DFT results

[r²SCAN] Sc₃ZrSn₂C₂ (P3m1): shear modulus = 74.5 GPa, Young's modulus = 182 GPa, Poisson ratio = 0.22, density = 5.57 g/cm³, hydrostatic bulk modulus = 109 GPa, universal anisotropy index = 0.05